compound  symmetry  lab value  theory  result
Br3Ca3N  P21/m  -  r2SCAN+rVV10  b-axis electron effective mass 0.51 m0; m_e* along a 0.60 m0; out-of-plane (⊥ ab) electron effective mass m* 1.8 m0
BiCrHfO6  P42nm  -  r2SCAN+U  average spin moment m_s per Cr site including the moments it induces 3 Bohr magnetons
Na3Al(SO4)3  R-3  -  r2SCAN  energy separation ΔE to the next valence band 0.00 eV
AuSc2Si3  Fmmm  -  r2SCAN  spectral reflectance R(λ) at 450 nm 48 %; spectral reflectance R(λ) at 550 nm 52 %; spectral reflectance R(λ) at 633 nm 52 %; spectral reflectance R(λ) at 650 nm 52 %
YScZn  P63/mmc  -  r2SCAN  lightness in the CIE L*a*b* color space 68; CIELAB red-green coordinate a* 3; color parameter b* -1; C* 4
CaLa2Ga2  P4/mbm  -  r2SCAN  cell volume per atom 29.8 Å^3/atom
F6NpRb3  C2  -  r2SCAN  Np–F nearest-neighbor distance 2.30 Å; Rb–F nearest-neighbor distance 2.71 Å
SnSe2  R-3m  SnSe2 (P-3m1): electron mass = 0.4 m_e (single crystal, effective mass, n-type, uncertainty 0.2); SnSe2 (trigonal, P-3m1): electron mass = 2.9 m_e (density-of-states)  r2SCAN+rVV10  conduction-band effective mass parallel to the ab plane 0.30 m0; conduction-band effective mass along c 0.45 m0